Calculated properties

When VNiCl4I2 (No. 12) is calculated with HSE06 (remark: doubtful: it includes the strain energy of another functional's geometry), the enthalpy of formation is -1.06 eV atom⁻¹. When LiHTe (No. 26) (+0.75% biaxial strain in the (100) plane) is calculated with HSE06@PBE, the theoretical band gap is 2.72 eV. We ran r2SCAN on SrCoPdO6 (No. 162) (-1% uniaxial strain along [0001]) (remark: doubtful) and found that its E(ε) − E(0) is 0.430 meV/atom. When BaSbAs2 (C2/m) (at 4 GPa) is calculated with r2SCAN, the atomic volume is 27.7 Å3/atom. We ran r2SCAN on La5As4P (No. 139) and found that its atomic volume is 29.4 Å3/atom. When SnAu2H8 (No. 2) is calculated with rev-vdW-DF2, the enthalpy of formation is 0.35 eV atom⁻¹. When In4N3P (Cm) is calculated with HSE12s, the theoretical band gap is 0.24 eV. When Zr3Pt2NiGe3 (No. 156) (+1% biaxial strain in the (11-20) plane) is calculated with r2SCAN (remark: doubtful), the electron effective mass is 1.17 mₑ. We ran r2SCAN on BaTl2O4 (Cmcm) (+1% uniaxial strain along [001]) and found that its theoretical lowest direct bandgap is 0.605 eV. When ZrTiV2Pd12 (No. 139) is calculated with MACE-MPA-0 (machine-learned potential), the enthalpy of formation is -0.47 eV atom⁻¹. We ran PET-OMat-S (machine-learned potential) on Ta3NbRu3Co (No. 38) (+4.5% shear strain between [100] and [001]) and found that its E(ε) − E(0) is 5.058 meV/atom and its tangential stress is 2.264 GPa. We ran LDA on VSn2PtSe8 (No. 156) (+1.6% uniaxial strain along [0001]) and found that its total magnetic moment per atom is 0.10 μB per atom. We ran r2SCAN on Li3PdGa3Sn2 (No. 189) and found that its enthalpy of formation is -0.39 eV atom⁻¹. We ran PBEsol on GaLuO3 (P2/m) (remark: doubtful) and found that its directionally averaged hole effective mass (harmonic mean) is 2.372 mₑ. We ran PET-OMAD-S (machine-learned potential) on Ti2VSi2 (No. 127) and found that its enthalpy of formation is -0.78 eV atom⁻¹. When ScAl6BAs8 (No. 156) is calculated with SevenNet-l3i5 (machine-learned potential), the lowest optical-branch frequency at the BZ center (negative for an imaginary mode) is 25.34 1/cm. When Sc4S3 (No. 65) is calculated with r2SCAN, the lattice constant a is 7.240 angstrom, the lattice parameter b is 10.21 angstrom, the unit-cell parameter c is 3.642 angstrom, the mass per unit volume is 3.404 g/cc, the mean NN distance is 2.553 angstrom and the shortest Sc nearest-neighbour distance is 2.551 angstrom. We ran TM on MgAl2PbO6 (No. 164) and found that its 589 nm reflectivity is 9.414 %, its real refractive index (589 nm) is 1.859, its extinction coefficient at 589 nm is 0.185, its real refractive index (193 nm) is 2.207 and its extinction coefficient at 193 nm is 0.547. We ran HSE06 on PdGe2 (No. 64) (+4.5% uniaxial strain along [001]) and found that its atomic volume is 17.6 Å3/atom. When Se2S (No. 4) (-3.6% biaxial strain in the (001) plane, other dimensions held) is calculated with r2SCAN+D3(BJ), the directionally averaged hole effective mass (harmonic mean) is 0.828 mₑ, the E(ε) − E(0) is 6.911 meV/atom and the half-trace of the in-plane stress tensor (compression negative) is -1.183 GPa. We ran PET-OMat-S (machine-learned potential) on VCuTe2 (P21/m) and found that its atomic volume is 23.1 Å3/atom. When SrZnS2O8 (No. 147) is calculated with TASK, the theoretical band gap is 7.58 eV. When stannite Cu2CdSiTe4 (No. 121) (-1.5% biaxial strain in the (100) plane) is calculated with MACE-MPA-0 (machine-learned potential), the E(ε) − E(0) is 2.106 meV/atom and the half-trace of the in-plane stress tensor (compression negative) is -0.792 GPa. We ran r2SCAN+rVV10 on Pt8Cu (No. 139) and found that its enthalpy of formation is -0.06 eV atom⁻¹. We ran PET-OMAD-S (machine-learned potential) on RbZnSeH (No. 166) and found that its elastic modulus C44 is 23.05 GPa, its Poisson's ratio (Voigt–Reuss–Hill average) is 0.262, its longitudinal wave velocity of the polycrystalline aggregate is 3.619 km/s, its S-wave velocity of the polycrystalline material is 2.057 km/s and its Debye characteristic temperature from elastic data is 241.3 K. When LaFCl2 (No. 160) (at 2 GPa) is calculated with HSE06+D3, the directionally averaged hole effective mass (harmonic mean) is 0.945 mₑ. We ran PBEsol on Ti2Cr (I4/mmm) and found that its electronic density of states near the Fermi level (within about 0.2 eV) is 1.744 states/eV per atom and its average v_F is 2.440 10⁵ m/s. We ran r2SCAN on Hf4Fe4Cu2Rh2AlIn3 (No. 42) (remark: doubtful) and found that its atomic volume is 15.8 Å3/atom. We ran LDA on CoNi3Cu4 (No. 115) and found that its bulk modulus K is 221 GPa. We ran PBEsol on MgSc4Co5 (No. 123) (on the lattice of MgV4Co5) and found that its theoretical band gap is 0.00 eV. When TaNbP2 (No. 156) is calculated with PET-MAD-S 1.6 (machine-learned potential) (remark: without LO-TO splitting), the ω_max(Γ) is 450 1/cm. We ran sX-LDA on Na5InF8 (No. 166) (started as C2/m) and found that its theoretical lowest direct bandgap is 6.743 eV and its median energy of optical excitations is 15.99 eV.